Computed values

r2SCAN with spin–orbit coupling run on Na14Cd2O9 [No. 147], negative charge carriers (e⁻) finished: (PF/τ)_max (300 K) = 2.4 ×10¹⁰ W/(m K² s), (PF/τ)_max (600 K) = 6.8 ×10¹⁰ W/(m K² s), (PF/τ)_max (900 K) = 12 ×10¹⁰ W/(m K² s)
r²SCAN run on β-HgB4O7 (remark: signs depend on the cell's orientation) finished: piezoelectric modulus e15 = 0.71 C/m2, piezoelectric modulus e24 = 0.82 C/m2, piezoelectric modulus e31 = 1.28 C/m2, piezoelectric modulus e32 = 1.24 C/m2, piezoelectric modulus e33 = 0.89 C/m2
r²SCAN run on Nb2Te3O11 [No. 18] (remark: has imaginary modes; without LO-TO splitting) finished: highest optical phonon frequency at Γ = 932 cm⁻¹
r²SCAN run on PbB2O3F2 [No. 157] finished: cv at 298 K = 0.386 J/(g K)
r2SCAN+U run on Cu8Fe2O5(PO4)4 [No. 5] finished: energy above hull (E_hull) = 24 meV per atom, crystal density = 4.33 g/cm3
HSE06 with spin–orbit coupling run on KLaO2 [No. 166], negative charge carriers (e⁻) finished: Seebeck coefficient at 900 K and a carrier concentration of 1e+18 cm⁻³ = -710 uV/K, Seebeck coefficient at 900 K and a carrier concentration of 1e+19 cm⁻³ = -511 uV/K, Seebeck coefficient at 900 K and a carrier concentration of 1e+20 cm⁻³ = -316 uV/K, Seebeck coefficient at 900 K and a carrier concentration of 1e+21 cm⁻³ = -141 uV/K
r²SCAN run on LaRhIn [No. 189] finished: √⟨u²⟩ per Cartesian component for La at 0 K = 0.039 Å, √⟨u²⟩ per Cartesian component for Rh at 0 K = 0.046 Å, √⟨u²⟩ per Cartesian component for In at 0 K = 0.040 Å
r²SCAN run on SrHgO2 [No. 166] finished: cv at 298 K = 0.267 J/(g K)
r²SCAN run on Al2GeS [No. 122] finished: ordinary index of refraction no (E ⊥ c) = 2.953, refractive index for polarisation parallel to the c-axis = 3.045
r²SCAN run on Mg2CdS3 [No. 43] finished: maximum phonon wavenumber = 407 cm⁻¹, ωLO,max at Γ = 407 cm⁻¹, mean phonon frequency = 224 cm⁻¹, Debye temperature θD from the average phonon frequency = 430 K, width of the widest forbidden frequency range between phonon bands = 24 cm⁻¹, phonon zero-point energy EZP = 41.6 meV per atom
r²SCAN run on sodalite-type Li4Al3Ge3O12Br finished: square of the largest thickness-shear coupling factor k = 1.8 %, maximum clamped-film piezoelectric constant e31,f = 0.19 C/m2, highest figure of merit for piezoelectric energy harvesting = 0.74 GPa
r²SCAN run on TiSn2O6 [No. 136] finished: average longitudinal optical (LO) phonon energy = 81 meV
r²SCAN run on BiSc(BO3)2 [No. 148], evaluated at temperature T = 300 K finished: median mean free path of heat carriers = 16 nm, median velocity of the phonons responsible for heat conduction = 2.7 km/s, median lifetime of heat-carrying phonons = 6.3 ps
r2SCAN+rVV10 run on Ba2Ag2AsP [P-6m2] finished: rms thermal displacement of Ba atoms parallel to c at 298 K = 0.095 Å, √⟨u_⊥c²⟩ of Ba at 298 K = 0.098 Å, rms thermal displacement of Ag atoms parallel to c at 298 K = 0.112 Å, √⟨u_⊥c²⟩ of Ag at 298 K = 0.102 Å, rms thermal displacement of As atoms parallel to c at 298 K = 0.129 Å, √⟨u_⊥c²⟩ of As at 298 K = 0.084 Å
r²SCAN run on Y3GaO6 [Cmc21], at 300 K finished: median mean free path of heat carriers = 51 nm, median velocity of the phonons responsible for heat conduction = 3.3 km/s, median lifetime of heat-carrying phonons = 11 ps
HSE06 with spin–orbit coupling run on CaLaBiTe [No. 160] finished: thermoelectric power of the undoped crystal parallel to the a axis at room temperature = -98 uV/K, thermoelectric power of the undoped crystal parallel to the a axis at 600 K = -92 uV/K, thermoelectric power of the undoped crystal parallel to the a axis at 900 K = -87 uV/K, Seebeck tensor component Scc at room temperature without doping = -167 uV/K, Seebeck tensor component Scc at 600 K without doping = -125 uV/K, Seebeck tensor component Scc at 900 K without doping = -108 uV/K